Simulation summary

Compound	Symmetry	System	Theory	V–C distance in the lowest-energy configuration found [angstrom]
Cu	Fm-3m, no. 225	substitutional-interstitial V-C pair (V on the Cu site), 108-site supercell	DFT (r2SCAN)	1.83